Calculated properties

hexagonal niobium disilicide (NbSi2) in No. 180, Ru at the Nb position by r2SCAN => Bader charge on Ru -0.60 e, local magnetic moment on Ru 0 μ_B, defect relaxation volume -6.1 Å3, minimum Ru-Si distance 2.57 Å, minimum Ru-Nb distance 3.26 Å
H_fcc/Ru(0001) at θ_H = 1, surface Ru atom (bonded to 3 H and 9 Ru, and to Hf of the adsorbate; level with the adsorbate-free surface's top heavy atom) beside reacted Hf(OEt)4 (turned into C8H21HfO4 (with H from the slab, on Ru)), 0.63 nm⁻² coverage by r²SCAN on r²SCAN+rVV10 geometries (remark: other products may be lower) => Bader effective charge of ruthenium in the ground state 0.18 e, Bader charge on Ru in the core-hole state, including the charge of the hole -0.13 e
hexagonal tantalum diboride (TaB2) in No. 191, Ru_i migration by r2SCAN => net Bader charge of the Ru atom in the transition state -0.59 e, m_Ru at the TS 0 μ_B, relaxation volume at the saddle point 26.0 Å3, minimum Ru-B distance at the transition state 2.04 Å, minimum Ru-Ta distance at the transition state 2.12 Å